DFT results

platinum palladium nickel germanide PtPd2NiGe4 [No. 6]
functional: r²SCAN
remark: doubtful: it includes the strain energy of another functional's geometry
formation energy: -0.38 eV/atom